| formula | symmetry | case | functional | result |
|---|---|---|---|---|
| NiAs-type niobium monosulfide | - | (101̄0) face, t_film = 14.1 Å | hybrid DFT (HSE06) | density of states within about 0.2 eV of the Fermi level 0.487 states/eV per atom |
| USeTe | Pnma | (110) face, t_film = 7.3 Å | DFT (PBEsol) | net moment 0.67 μB/atom |